Calculated properties

With r2SCAN+rVV10, we obtain for the etch step *GaF + *NH + HF(g) + HF(g) → *GaF-F + *NH-H + HF(g) (HF splitting its H-F bond over GaF and NH, with a second HF as the proton's relay) on GaN(10-10), with one F on each top Ga and one H on each top N (0.99 nm² cell) (remark: not checked against measurements; a better way to the gas may need less; a higher saddle may lie on the way; a lower path may exist; the saddle covers only a later part of the step) an overall barrier (largest rise from any state to a later one, desorption included) of 2.46 eV.
Calculations on the band of the Mo-C stretch of C bonded to Mo and O (the higher in wavenumber of 2 such; one mode per cell) at the reacting site after the step Mo(CO)6 → Mo(CO)5* + CO on hydroxylated monoclinic HfO2(-111), with 2.3 terminal OH and 2.3 bridging OH per nm² (1.3 nm² cell) with r2SCAN+rVV10 (remark: the product may have lower forms) yield a mean length of the stretching bonds of 1.977 Å, a Cartesian force constant between the bond's two atoms (along the bond) of 12.6 eV/Å² and a share of the named motion in the band of 62 %.
Calculations on vanadium replacing Ga in ZB gallium(III) arsenide (charge -1, spin 3/2, about C3v symmetry, nucleus: As with 3 Ga at 2.42 to 2.44 Å and 1 V at 2.51 Å, 2.51 Å from the atom with the most spin, mean of 3 alike) with r2SCAN on HSE06 geometries yield a quadrupole coupling eQVzz/h of ⁷⁵As of -95.6 MHz and a net spin on the atom (in its Voronoi cell) of -0.010 electrons.
Calculations on Zr replacing Ga in zinc-blende gallium(III) phosphide in F-43m (lowest formation energy configuration for each q) with HSE06 hybrid DFT (remark: not checked against measurements) yield an isotropic principal value of the elastic dipole (positive if it expands the crystal) (charge +1, Fermi level at the valence band top) of 7.5 eV.
Calculations on Ti solute at the Σ9 (114)[1-10] STGB in fcc Rh (GB solute coverage = 0.82 atoms nm⁻²) with DFT (PBEsol) (remark: the same calculation in r2SCAN missed its lab check) yield a segregation energy from its most stable site in bulk Rh (negative if bound) (most stable site) of -0.33 eV.
With r2SCAN meta-GGA, we obtain for Be migration by the vacancy mechanism in Nb in Im-3m (on Nb's site, paired with a vacancy of Nb) a Bader charge of Be (at the transition state) of 0.06 e, a magnetic moment of Be (at the transition state) of 0 μB, a relaxation volume (at the transition state) of -13.5 Å³ and a shortest Be-Nb distance (at the transition state) of 2.71 Å.
With HSE06 on r2SCAN geometries, we obtain for an O atom (bonded to 3 In; to 4 In without the defect; 1.56 Å from the defect) at interstitial H (charge -1; as a hydroxyl; nearest metals In at 2.5 Å, In at 2.6 Å, In at 2.8 Å, In at 2.9 Å and In at 3.3 Å) in In<sub>2</sub>O<sub>3</sub> in the amorphous state (remark: such values missed their lab check; a learned potential made the glass; it may ionize in a larger cell; metals trap two of the electrons, and in HSE06 such forms are almost never as stable as charge +1) a quadrupole coupling C_Q of ¹⁷O of 2.28 MHz.
With ωB97M-V/SMD//B3LYP-D4, we obtain for the wet-etch step in which HF and H<sub>3</sub>O⁺ in water jointly break the Ge-O bond of the GeO<sub>2</sub> cluster model GeF<sub>3</sub>-OGe(OH)<sub>3</sub> (associative route in 1 M pre-associated etchant with 3 extra explicit solvent waters) (remark: this method missed its lab check) a Gibbs energy of the reactant complex relative to the separated reactants (25 °C) of 27.4 kJ/mol.
Calculations on interstitial O atom in the vicinity of the a-ZrO<sub>2</sub>/a-Al<sub>2</sub>O<sub>3</sub> interface (in Al<sub>2</sub>O<sub>3</sub> (amorphous), d = 1.5 Å from interface 1, bonded neighbours 1 Al + 3 Zr and 3 Al + 1 Zr in charge states +2 and -2, respectively) with HSE06 hybrid DFT (remark: one site in one model; the defect moves or rebonds away from this site; its depth differs with its charge; this method missed its lab check) yield an effective correlation energy U (charge +1) of -1.02 eV.
With rev-vdW-DF2, we obtain for the reaction N(CH3)2* → CH3NCH2* + H* on Si-terminated NbSi2(10-12) precovered with 13.7 Si per nm² (1.53 nm² cell) (remark: not checked against measurements; the surface itself rearranges; the layer rearranges into a higher form than its reference, and a lower one may exist; the layer rearranges into a lower form than its reference; the layer has a lower arrangement that the search missed) a reaction energy (each species adsorbed separately) of -0.08 eV.
Calculations on a surface F atom (bonded to Si, and to Al of the adsorbate; level with the adsorbate-free surface's top heavy atom) beside intact adsorbed AlMe2(OiPr) on 2×1-reconstructed Si(100) slab with both atoms of every dimer singly F-terminated (0.85 nm⁻² coverage) with r2SCAN ΔSCF on r2SCAN+rVV10 geometries (remark: its lab check passed, but had no case like this; at best metastable, as a reacted form is lower) yield a core-level F 1s binding energy (from the vacuum level of the adsorbate-free surface, calibrated to one measured line) of 693.20 eV.
Calculations on Bi migration by the vacancy mechanism in PtAl2 in Fm-3m (on Al's site, paired with a vacancy of Al) with RPBE on r2SCAN geometries (remark: not checked against measurements; activation energies built on it missed their lab check) yield a migration barrier (in all three dimensions) of 0.91 eV and a top of the highest hop in which the guest moves (above the lowest guest-vacancy pair) of 0.81 eV.